Computed values

1. Al2GaFe5 [P4/mmm]: TM (remark: doubtful: it includes the strain energy of another functional's geometry) energy of formation -0.19 eV/atom
2. VOCl (vanadium(III) oxide chloride), two-dimensional structure, both in-plane lattice constants changed by +2.4%: DFT-HSE06 (remark: doubtful: this k-mesh is coarse for a metal) ionization energy 7.37 eV
3. GePb8C [R3m]: WC density of states within about 0.2 eV of the Fermi level 0.342 states/eV per atom
4. AgZrHf [I4mm]: DFT-r2SCAN volume 20.8 Å³/atom
5. PtIrFe6Ti8 [I4/mmm], (110)-plane biaxial strain: -3%, cell clamped out of plane: DFT-HSE06 theoretical band gap 0.00 eV
6. TaMo4Ni [P3m1]: BEEF-vdW (remark: doubtful: it includes the strain energy of another functional's geometry) energy of formation 0.36 eV/atom
7. NO2 (nitrogen(IV) oxide) [P-1], at p = 4.5 GPa: AK13 (remark: doubtful) hole mass (harmonic mean over directions) 1.863 m_e
8. BiScO3 [Cc], +1.5% strain along the [001] axis, no transverse cell relaxation: DFT-r2SCAN mean electron mass 0.53 m_e
9. C9F5N [P-1]: DFT-r2SCAN mean electron mass 1.86 m_e
10. NiCs2Br5 [P4/mmm]: r2SCAN+rVV10 largest spin moment on one atom 0.810 μB
11. CBr2Se4 [Pna21], -0.75% uniaxial strain along [010]: r2SCAN+D3(BJ) (remark: doubtful: it relaxed to a cell whose proportions differ from the given one's by over 8%) mean electron mass 0.52 m_e
12. Mg2Y3Al [P-3m1]: r2SCAN+rVV10 density of states within about 0.2 eV of the Fermi level 0.861 states/eV per atom
13. Ga2Al4AsBi5 [P3m1]: DFT (LDA) energy of formation 0.01 eV/atom
14. PbCo2Mn [Fm-3m]: DFT-r2SCAN density of states within about 0.2 eV of the Fermi level 0.656 states/eV per atom, mean Fermi velocity 3.921 10⁵ m/s, spin polarisation near the Fermi level -25.96 %, largest spin moment on one atom 3.591 μB
15. Co4RuMo [F-43m]: PBEsol+DMFT largest lasting moment of a d shell in the paramagnet 0.481 μB, largest instantaneous moment of a d shell 1.798 μB, mass enhancement of the quasiparticles 1.645
16. PbNa2I4 [Cmmm]: B1WC theoretical band gap 3.68 eV
17. Co4TaSi5 [P4/mmm]: DFT-PBEsol bulk modulus 226 GPa
18. MnCo4Te6 [R-3], -2% biaxial strain in the (0001) plane: DFT-HSE06 (remark: not the ground state; doubtful) volume 21.0 Å³/atom
19. NbV4Ir [F-43m]: DFT-r2SCAN volume 14.1 Å³/atom
20. Ba6Ni5O15 [R32], +2% biaxial strain in the (10-10) plane, other dimensions held: DFT-PBEsol largest spin moment on one atom 1.484 μB, energy relative to the unstrained cell 8.014 meV/atom, mean in-plane stress, positive in tension 4.885 GPa
21. PtCu3 [Pm-3m], +2% biaxial strain in the (110) plane: EAM (force field) energy relative to the unstrained cell 7.210 meV/atom, mean in-plane stress, positive in tension 4.693 GPa
22. PdRbCsSi2 [P3m1]: DFT-r2SCAN energy of formation -0.05 eV/atom
23. RuCu4Al5 [C2/m]: DFT-r2SCAN density 5.827 g/cm³, mean distance to the nearest neighbour 2.462 Å, lattice constant a 12.08 Å, lattice constant b 4.038 Å, lattice constant c 6.798 Å, β of the conventional cell 122.6 °
24. Ni7Fe3 [C2/m], under biaxial strain of +3% in the (001) plane: DFT-PBEsol volume 11.0 Å³/atom